Simulation summary

Compound & Symmetry & Case & Theory & Remark & Result \\
\hline
gas-phase reaction V(NtBu)(OH)3 → V(NtBu)(OH)2 + OH & - & - & a collision-limit estimate on PBE0-D3(BJ) & not checked against measurements & upper limit of log10 k∞ (k∞ in s⁻¹) at 200 °C -22.4; upper limit of log10 k∞ (k∞ in s⁻¹) at 300 °C -15.1; upper limit of log10 k∞ (k∞ in s⁻¹) at 400 °C -10.0 \\
Ta2V3Si & P63/mmc & - & r²SCAN & - & a-axis lattice constant 4.917 Å; c 8.346 Å \\
gaseous AsH2(NMe2)⁺ & - & doublet, cation of: (dimethylamino)arsine & ωB97X-D3(BJ) & - & As partial atomic charge (Hirshfeld) 0.41 e; stockholder (Hirshfeld) charge on each H atom attached solely to the central As 0.04 e; Hirshfeld charge on the NMe2 ligand 0.51 e; integrated spin density on the As atom (Hirshfeld partitioning) 0.14; Hirshfeld spin density on each terminal H of the central As atom 0.03; Hirshfeld spin on the dimethylamide ligand 0.79 \\
decomposition of surface-bound CH₃CH₂CH₂ to surface-bound CH₃CH₂CH and hydrogen adatom on Ru(101̄5) & - & - & rev-vdW-DF2 & this method missed its lab check & activation energy from the adsorbed reactant 0.50 eV \\
Ni/Si-terminated NiSi(010) with one Ni atom 1.6 Å below the surface replaced by Mo & - & b < a < c setting & BEEF-vdW on rescaled rev-vdW-DF2 geometries & the same calculation in rev-vdW-DF2 missed its lab check on pure metals & E_sub (Mo from Mo(s), Ni to FM Ni(s)) 1.00 eV; energy change on moving the impurity to this site from an equivalent site 5.0 Å below the surface -0.56 eV \\
TaC & Fm3̄m & Ru diffusion by exchange with a vacancy, on the C sublattice, in a pair with one C vacancy & r²SCAN & - & QTAIM charge of Ru in the ground-state configuration -1.39 e; Ru magnetic moment in the lowest-energy configuration 0.0 Bohr magnetons; defect relaxation volume in the ground state 11.9 Å3; closest Ru-Ta contact in the lowest-energy structure 2.41 Å \\
removal of one neutral bromine atom from GeHBr₃⁺ in vacuum to leave GeHBr₂⁺ & - & - & ωB97M-V//ωB97X-D3(BJ) & not checked against measurements & energy of dissociation at 0 K 0.93 eV \\
clean AlN(101̄0) slab & - & O atom (bonded to H and C; donating an H bond to N) of intact adsorbed HCOOH, coverage = 1.08/nm2 & HSE06 ΔSCF on r²SCAN+rVV10 geometries & not checked against measurements; at best metastable, as a reacted form is lower & O 1s binding energy shift relative to O bonded to H and C in gas-phase HCOOH -4.01 eV \\
Co & P6₃/mmc & freestanding 1.19-nm-thick (0001)-oriented thin film, 6-atomic-layer film with current flowing along [112̄0] at 300 K & GGA-PBEsol & not checked against measurements; a lower magnetic state may have been missed & ballistic conductance per unit width for a Fermi level shift of -0.2 eV 16.1 G₀/nm; ballistic conductance per unit width for a Fermi level shift of -0.1 eV 17.0 G₀/nm; ballistic conductance per unit width for a Fermi level shift of +0.1 eV 19.6 G₀/nm; ballistic conductance per unit width for a Fermi level shift of +0.2 eV 20.5 G₀/nm \\
RuAl & Pm3̄m & Mn substituting for Al at the (110) antiphase boundary, 1/2[11̄1] translation, with the structure then moved off ideal parallel to the fault plane & r²SCAN & - & dNN(Mn), site closest to fault plane 2.547 Å; shortest bond length of Mn in the bulk-like region away from the fault 2.571 Å; relaxation volume far from the fault -0.2 Å3 \\
wurtzite AlN with a La cation site fraction of 16.7% and every dopant column along c fully occupied & - & no external stress, supercell composition Al₄₀La₈N₄₈ & r²SCAN+rVV10 & - & effective coordination number around Al 3.9; mean bond distance of Al to its bonded neighbours 1.910 Å; effective coordination number around La 4.5; mean bond distance of La to its bonded neighbours 2.400 Å; effective coordination number around N 3.4; mean bond distance of N to its bonded neighbours 1.915 Å \\
α-cristobalite SiO2(101) with 4.9 single silanols per nm² & - & reaction Hf-O-H* + HfCl4 → Hf-O-HfCl3* + HCl (next cycle's ligand exchange; following O-H* + HfCl4 → O-HfCl3* + HCl and then O-HfCl3* + H2O → O-HfCl2(OH)* + HCl and then O-HfCl2(OH)* + H2O → O-HfCl(OH)2* + HCl and then O-HfCl(OH)2* + H2O → O-Hf(OH)3* + HCl; the grafted Hf is bonded to one O and one OH of the surface), 1.63 nm² cell & rev-vdW-DF2//r²SCAN+rVV10 & not checked against measurements & adsorption energy before reaction, E(adsorbed) − E(separated) -1.68 eV; reaction energy from separated reactants to separated products -0.56 eV; reaction energy ΔE, separated reactants → adsorbed products (before desorption) -0.64 eV; product desorption energy 0.07 eV \\
amorphous In-Ga-Zn oxide (In:Ga:Zn = 1:3:2) & - & O atom (bonded to 1 In, 2 Ga and 1 Zn; to 1 In, 1 Ga and 1 Zn without the defect; 3.65 Å from the defect) at an O vacancy (charge +2; the missing O was bonded to 3 Ga; nearest metals Ga at 1.7 Å, Ga at 1.9 Å, Zn at 3.1 Å, Zn at 3.3 Å and Ga at 3.4 Å) & r²SCAN & not checked against measurements; a learned potential made the glass; includes a lasting rearrangement of the glass; without the cell's charged background, about 0.2 eV higher per unit of positive charge; with the core hole its sign may differ & initial-state O 1s core-level binding energy shift relative to the O average in the defect-free film 0.20 eV; O 1s binding energy shift without final-state effects, relative to the same atom in the absence of the defect 0.07 eV \\
gaseous SiMe2Br⁻ & - & singlet, anion of: bromodimethylsilicon & ωB97X-D3(BJ) & - & center–ligand internuclear distance R(Si–C) 1.935 Å; silicon–bromine distance 2.430 Å; bromine–silicon–carbon angle 95 °; C–Si–C angle 97 ° \\
2H-WS2 & P63/mmc & Ge on S's site & DD-RSH-CAM & - & shortest Ge–W bond length, q = 0 2.55 Å; off-center displacement of Ge (charge state 0) 0.29 Å; shortest Ge–W bond length, q = -1 2.53 Å; off-center displacement of Ge (charge state -1) 0.21 Å; shortest Ge–W bond length, q = -2 2.60 Å; off-center displacement of Ge (charge state -2) 0.31 Å \\
OH-terminated amorphous TiO₂ (4.1 OH nm⁻²) & - & reaction O-H* + Ti(NMe2)4 → O-Ti(NMe2)3* + HNMe2 (Ti(NMe2)4 = tetrakis(dimethylamido)titanium) at a full inhibitor layer of aniline (bound by aniline + OH* → C6H6N* + H2O; 2.7 per nm²), less one molecule per cell,, A = 1.46 nm², P = 10 Pa & transition-state theory on optB88-vdW//r²SCAN+rVV10 & not checked against measurements; one patch of a glass that a learned potential made; with estimated vibrations & log₁₀ of the net reaction rate per surface site (s⁻¹) at 150 °C, side reactions ignored 3.9; log₁₀ of the net reaction rate per surface site (s⁻¹) at 250 °C, side reactions ignored 4.1; log₁₀ of the net reaction rate per surface site (s⁻¹) at 350 °C, side reactions ignored 3.4 \\
SiO2 on Si(001) (model 3) & - & Si dangling bond (backed by two Si and one O) (charge 0; spin moment 1 μB; 0.8 Å into the Si from the interface; nearest its centre are Si at 0.0 Å, O at 1.6 Å and Si at 2.3 Å) in a stack & PBEsol on HSE06 geometries & atoms' shifts narrowly missed their lab check; one small model of the interface & initial-state Si 2p XPS shift produced by the defect at a single atomic site 4.0 Å from its center 0.01 eV \\
interstitial hydrogen in amorphous indium gallium oxide (In:Ga = 1:1) & - & sample #1 (180 atoms), Fermi level at the CBM, relative to ½H₂ & DD-PBE0 & a learned potential made the glass; not checked against measurements; includes a lasting rearrangement of the glass & formation energy of the charge -1 defect at its most stable site as an OH group with two electrons trapped alongside -0.07 eV \\
reaction WF₂Cl₂(g) + e⁻ → WF₂Cl⁻(g) + Cl(g) & - & - & CCSD(T)//ωB97X-D3(BJ) & not checked against measurements & thermochemical threshold at 0 K 2.22 eV \\
clean gold (111) surface & - & ordered monolayer of the thiol C8H18S (R-SH → RS* + ½ H2, R = octyl), grafting density 5.49 molecules/nm², 2 per simulation cell & rev-vdW-DF2 & this kind of calculation missed its lab check; without the metal adatoms that real thiolates bind; such tilts were far too large; without the herringbone reconstruction & average chain tilt angle with respect to the surface normal 24.5 ° \\
MoO(H₂O)(NH₂) adsorbed on the Mo/N-terminated (001) surface of β-Mo₂N & - & - & optB88-vdW//rev-vdW-DF2 & the same calculation in rev-vdW-DF2 missed its lab check & formation energy w.r.t. Mo(s) + NH₃(g) + H₂O(g) + H₂(g) -2.78 eV \\
dissociative electron attachment to gas-phase C₂F₅CN forming CF₃⁻ and CF₂CN & - & parent molecule: pentafluoropropionitrile & PBE0-D3(BJ)//ωB97X-D3(BJ) & not checked against measurements & thermochemical threshold at 0 K 1.89 eV \\
gas-phase reaction Hf(NMe2)3(NSi2H6) → Hf(NMe2)3 + NSi2H6 & - & NSi2H6: disilylamido & a collision-limit estimate on ωB97M-V//PBE0-D3(BJ) & not checked against measurements & upper limit of log10 k∞ (k∞ in s⁻¹) at 200 °C -35.0; upper limit of log10 k∞ (k∞ in s⁻¹) at 300 °C -25.4; upper limit of log10 k∞ (k∞ in s⁻¹) at 400 °C -18.8 \\
CaF₂ & Fm3̄m & CaF2-type, under uniaxial tensile stress along [111] & GGA-PBEsol & - & true tensile stress at 1% strain 0.84 GPa; true tensile stress at 2.5% strain 2.00 GPa; true tensile stress at 5% strain 3.58 GPa; true tensile stress at 7.5% strain 4.73 GPa; true tensile stress at 10% strain 5.45 GPa \\
one Y atom on defect-free freestanding single-layer 1T-HfSe₂ & - & adsorption configuration, supercell of 48 atoms excluding the adatom & r²SCAN+rVV10 & the spin state depends on the k-mesh & E_HOMO − E_vac (atom side) -4.09 eV; E_LUMO − E_vac (atom side) -3.89 eV \\
Pca2₁ ZrO₂ with Y on 12.5% and W on 6.25% of the cation sites & - & fully relaxed, one Zr₂₆Y₄W₂O₆₄ special quasirandom structure (SQS), single-domain, x_1 along the long axis and x_3 along P, with P referenced to fluorite & LDA & not checked against measurements & e33 -1.95 C/m²; e31 -1.51 C/m²; e32 -1.78 C/m²; e15 -0.19 C/m²; e24 0.77 C/m² \\
an O vacancy near the interface of orthorhombic Hf0.5Zr0.5O2(100) on amorphous SiO2 & - & 4.4 Å into the amorphous SiO2 from interface 1, at a site bonded to 2 Si & HSE & one site in one model; not converged with the cell's size; this method missed its lab check; includes rebonding & configuration coordinate displacement ΔQ for the +2/0 transition 11.2 amu^½ Å \\
Hf adatom on free-standing N-doped monovacancy graphene, with the 3 atoms around the C vacancy replaced by N & - & saddle-point geometry for through-sheet diffusion & r²SCAN+rVV10 & - & magnitude of z relative to the sheet midplane 1.32 Å; Bader partial charge of hafnium 1.77 e; shortest Hf-N distance 1.89 Å; shortest Hf-C distance 2.57 Å; structural deformation energy of the sheet 4.55 eV \\
baddeleyite-type HfO₂ & - & Lu–Si complex (Lu_Hf–Si_Hf), charge -1, C1 symmetry, local vibrational mode: the highest of 2, mainly a stretch of O-Si & r²SCAN & its lab check passed, but had no case like this & Δω_harm (²⁸Si→³⁰Si at defect Si) -5.6 cm-1; harmonic isotopic shift on replacing ¹⁶O with ¹⁸O at a site 1.63 Å from the defect's Si -40.3 cm-1 \\
a Si dangling bond (backed by two N and one O) with added OH near the interface of Si4O5N2 on Si(001) & - & 4.1 Å into the amorphous Si4O5N2 from interface 1 & r²SCAN & one site in one model; the site was built around H, so may be tight; a lower structure may be missing; not checked against measurements & passivation reaction energy (negative if exothermic) exchanging atoms with O2 molecules and H2 molecules (Fermi level at mid-gap of Si) -3.74 eV; ΔE_rxn for passivation (H₂O in, 1/2 H₂ out, EF at Si midgap, neg. = exothermic) -1.26 eV \\
cubic diamond (C) & - & Au substitutional (Au_C) & DD-RSH-CAM & spin-orbit coupling matters here, and is left out; less sure for a partly filled d or f shell & (+1/+2) double donor level above the valence band 0.80 eV; (+1/+2) double donor level below the conduction band 4.76 eV; (0/+1) donor level above the valence band 1.86 eV; (0/+1) donor level below the conduction band 3.70 eV; (-1/0) acceptor level above the valence band 3.69 eV; (-1/0) acceptor level below the conduction band 1.87 eV \\
gaseous Pt(CH3)2(cod) & - & cod: 1,5-cyclooctadiene & ωB97X-D3(BJ) & - & magnitude of the dipole moment 3.82 D \\